When the (1 1 1) Ti₂Rh₆B surface [Fm-3m] (13.5-Å-thick slab) is calculated with r2SCAN+rVV10, the N(E) within ~0.2 eV of EF is 0.759 states/eV per atom. We ran PBEsol on the neutral point defect Heᵢ in LiVF₆ [C2/m] (supercell of 32 atoms) and found that its computed widest gap in the density of states around EF is 3.116 eV and its computed occupied-unoccupied gap is 3.116 eV. When the (10-10) Sc₃Ru₃BP₂ surface [P-62m] (5.6-Å-thick slab) is calculated with HSE12s, the work function Φ is 3.55 eV. We ran PBEsol on Sr₂PtSn₆ [P-3m1] and found that its volume is 26.1 A^3/atom. We ran r2SCAN on the point defect Y_Nb in WC-type NbN [P-6m2] (1 of 18 replaced) and found that its N(E) within ~0.4 eV of EF is 0.258 states/eV per atom. When Cs₂IrClBr₅ [I4mm] is calculated with LDA (remark: doubtful: the smearing may have much effect on the result), the net spin moment is 0.04 μ_B/atom. When a neutral Sb vacancy in a sheet of MnSbTe (36-atom cell, from the pure elements) is calculated with HSE06 (remark: doubtful: it includes the strain energy of another functional's geometry), the ΔEf is 0.12 eV. We ran sX-LDA on the (1 1 0) IrAl₃ surface [Pnma] (7.8-Å-thick slab) (remark: doubtful: it includes the strain energy of another functional's geometry) and found that its γ_surf is 1.59 J/m2. We ran MACE-MPA-0 (machine-learned potential) on MgPtIn₄ [I4/mcm] and found that its modulus of rigidity (Hill average) is 24.48 GPa, its Young's modulus (Voigt–Reuss–Hill average) is 64.58 GPa, its elastic modulus C11 is 88.45 GPa, its elastic modulus C12 is 42.01 GPa, its elastic modulus C13 is 42.20 GPa and its elastic modulus C33 is 106.5 GPa. We ran BEEF-vdW on the (10-10) Ca₂MgAg₃ surface [P-3m1] (8.7-Å-thick slab) and found that its work function Φ is 3.39 eV. We ran HSE06 on the (0 0 1) Nb₂B₃ surface [Cmcm] (9.3-Å-thick slab) (remark: doubtful: it includes the strain energy of another functional's geometry) and found that its γ_surf is 3.29 J/m2. We ran MS0 on the (11-20) SrSnS₃ surface [R-3] (10.2-Å-thick slab) (remark: doubtful: it includes the strain energy of another functional's geometry) and found that its γ_surf is 0.36 J/m2.